Simulation summary

[HSE06@PBE] cubic antiperovskite Ca3NSb, at 4.5 GPa: calculated band gap = 1.21 eV
[DFT-r2SCAN] Ca2NiRh3 (space group R-3m), +1% uniaxial strain along [1-100]: lowest optical phonon at the zone centre (negative if imaginary) = 102.4 cm⁻¹
[optB86b-vdW] zincblende cadmium selenide, +1.5% uniaxial strain along [110]: energy relative to the unstrained cell = 0.774 meV/atom, uniaxial stress, positive in tension = 0.572 GPa
[DFT-PBEsol] Ge3Si2Sn (space group Imm2): transverse speed of sound in a polycrystal = 3.180 km/s, elastic Debye temperature = 366.5 K
[HSE12] BiF12MgSb (space group P1), +1.5% biaxial strain in the (001) plane: calculated band gap = 5.60 eV
[DFT-HSE06] BaCdO8S2 (space group R-3): calculated smallest direct gap = 6.703 eV
[DFT-HSE06] Ag2Al8RhTi (space group P422): calculated band gap = 0.00 eV
[AM05] TaPd2P2 (space group P-3m1): density of states within about 0.2 eV of the Fermi level = 0.465 states/eV per atom
[PBEsol+DMFT] ordered Nb0.5Ta0.5WSi (space group Fmm2), on the lattice of HfTaW2Si2: largest lasting moment of a d shell in the paramagnet = 0.129 μB, largest instantaneous moment of a d shell = 1.722 μB, mass enhancement of the quasiparticles = 1.027
[MN12-SX] AlGaNP (space group Pmn2_1): calculated band gap = 0.57 eV
[MACE-MPA-0 (machine-learned potential)] AlC2Nb2 (space group Immm) (remark: without LO-TO splitting): highest zone-center phonon frequency = 558 cm⁻¹
[MACE-MPA-0 (machine-learned potential)] Cl2INa (space group C2/c), +2% biaxial strain in the (001) plane: lowest optical phonon at the zone centre (negative if imaginary) = 32.42 cm⁻¹